DFT results

cubic PbMoO3
functional: DFT (r2SCAN)
R(589 nm): 51.77 %
real part of the complex refractive index at 589 nm: 1.227
imaginary part of the refractive index at 589 nm: 2.284
real part of the complex refractive index at 193 nm: 2.341
imaginary part of the refractive index at 193 nm: 1.336

Pt4Cu2InGa in I4/mmm
functional: OFR2
R(589 nm): 57.96 %
real part of the complex refractive index at 589 nm: 2.890
imaginary part of the refractive index at 589 nm: 3.516
real part of the complex refractive index at 193 nm: 1.802
imaginary part of the refractive index at 193 nm: 1.982

Hf3NbC2Si2 in P-6m2
functional: DFT (PBEsol)
R(589 nm): 47.63 %
real part of the complex refractive index at 589 nm: 3.242
real part of the complex refractive index at 193 nm: 1.958
imaginary part of the refractive index at 193 nm: 2.273

ordered Ge1.5Si1.5C2 in Imm2, +2.25% shear strain between [010] and [100]
functional: DFT (r2SCAN)
R(589 nm): 18.79 %
real part of the complex refractive index at 589 nm: 2.465
imaginary part of the refractive index at 589 nm: 0.367
real part of the complex refractive index at 193 nm: 2.913
imaginary part of the refractive index at 193 nm: 2.647

Zn2CuGaSe4 in Amm2
functional: DFT (PBEsol)
R(589 nm): 27.14 %
real part of the complex refractive index at 589 nm: 3.036
imaginary part of the refractive index at 589 nm: 0.615
real part of the complex refractive index at 193 nm: 1.748
imaginary part of the refractive index at 193 nm: 2.432

Ga2B2N3As in P3m1
functional: r2SCAN+rVV10
R(589 nm): 74.43 %
real part of the complex refractive index at 589 nm: 0.654
imaginary part of the refractive index at 589 nm: 2.738
real part of the complex refractive index at 193 nm: 1.438
imaginary part of the refractive index at 193 nm: 1.704

ZrAgGe in P4/nmm, on the lattice of ZrCuGe
functional: DFT (PBEsol)
R(589 nm): 48.15 %
real part of the complex refractive index at 589 nm: 3.533
imaginary part of the refractive index at 589 nm: 2.590
real part of the complex refractive index at 193 nm: 2.176
imaginary part of the refractive index at 193 nm: 1.955

CuSiNS in R3m
functional: DFT (r2SCAN)
R(589 nm): 36.78 %
real part of the complex refractive index at 589 nm: 3.229
imaginary part of the refractive index at 589 nm: 1.595
real part of the complex refractive index at 193 nm: 1.644
imaginary part of the refractive index at 193 nm: 1.229